{"formula": "bare non-crystalline InGaZnO₄", "case": "C atom (bonded to O and W; one of 5 alike) of intact adsorbed W(CO)6, coverage 0.86 per nm²", "xc": "r2SCAN on r2SCAN+rVV10 geometries", "remark": "one small patch, and a learned potential made the glass; a bond of the surface opens", "Bader charge of C (ground state) [e]": 0.89, "range of the initial-state C 1s shifts over the like atoms (highest less lowest) [eV]": 0.47}
{"formula": "m-hafnium dioxide", "case": "Ta interstitial, charge 0, spin 1/2, about C1 symmetry, nucleus: Ta with 6 O at 2.07 to 2.35 Å and 3 Hf at 2.60 to 2.83 Å, part of the defect and with the most spin", "xc": "PBEsol on HSE06 geometries", "remark": "transition-metal guests' couplings missed their lab check; the orbital term is left out, and may be large; the isotropic part lacks core polarization", "axial ¹⁸¹Ta hyperfine coupling b (A∥ = a + 2b) [MHz]": 100}
{"formula": "α-cristobalite SiO₂(101) with 4.9 F atoms per nm²", "case": "reaction Si* + F* + HNMe2(g) → Si(NMe2)* + HF(g) at a top Si atom (originally bonded to 3 O and 1 F), 1.63 nm² cell", "xc": "rev-vdW-DF2//r2SCAN+rVV10", "remark": "not checked against measurements", "reaction energy of the ligand's uptake [eV]": 0.61}
{"formula": "reaction Ru(dmpd)* + H* → Ru* + Hdmpd* on Ru(10-15)", "case": "Hdmpd: 2,4-dimethyl-1,3-pentadiene, dmpd: 2,4-dimethylpentadienyl", "xc": "RPBE//rev-vdW-DF2", "remark": "this method puts whole depositions too far uphill", "reaction energy (each species adsorbed separately) [eV]": 0.20}
{"formula": "β-Ga2O3", "sg": "C2/m", "case": "Al on Ga's site next to interstitial H, charge +1, at a 6-fold site of Ga, Cs symmetry, local vibrational mode: the 2nd highest of 2, a bend or wag of H across its bond to O", "xc": "PBEsol at r2SCAN's lattice", "harmonic wavenumber [cm-1]": 1004}
{"formula": "silicon", "sg": "Fd3̄m", "case": "interstitial carbon atom at the Frank partial dislocation bounding an extrinsic stacking fault, Burgers vector 1/3⟨111⟩, line along ⟨110⟩, fault plane (111), core structure: 5/7 ring, with every atom fourfold, one defect per 15.4 Å of line", "xc": "r2SCAN meta-GGA", "remark": "this method missed its lab check", "binding energy to the dislocation (positive if they attract, Fermi level 0.16 eV above the valence band) [eV]": 2.61, "binding energy to the dislocation (positive if they attract, Fermi level 0.42 eV above the valence band) [eV]": 2.61}
{"formula": "a-Al₂O₃ slab with 7.2 surface OH per nm²", "case": "reaction [C4H9O3P]H* + Ru(EtCp)2 → [C4H9O3P]Ru(EtCp)* + EtCpH (Ru(EtCp)2 = bis(ethylcyclopentadienyl)ruthenium) at a full inhibitor layer of butylphosphonic acid (bound by BuPO3H2 + OH* → PC4H10O3* + H2O; 5.4 per nm²), less one molecule per cell,, 1.11 nm² cell, gas at 10 Pa", "xc": "transition-state theory on rev-vdW-DF2//r2SCAN+rVV10", "remark": "not checked against measurements; one patch of a glass that a learned potential made; the reference layer relaxed to a lower form; the slab has a lower form; with estimated vibrations", "log10 of the net rate per site in s⁻¹, ignoring competing reactions (150 °C)": -21.3, "log10 of the net rate per site in s⁻¹, ignoring competing reactions (250 °C)": -17.7, "log10 of the net rate per site in s⁻¹, ignoring competing reactions (350 °C)": -15.2}
{"formula": "bare Mo(110)", "case": "ordered monolayer of the phosphonic acid C2H7O3P (R-PO(OH)2 → RPO3H* + ½ H2, R = ethyl), 4.77 molecules per nm², 1 per cell", "xc": "BEEF-vdW on rev-vdW-DF2 geometries", "remark": "not checked against measurements", "reaction energy per molecule (from the uncoated surface and the gas, negative if favourable) [eV]": -2.35, "work function of the uncoated surface [eV]": 4.79}